Simulation summary

1. Pt10SnGe in P-1: GAM (remark: doubtful: it includes the strain energy of another functional's geometry) energy of formation -0.25 eV per atom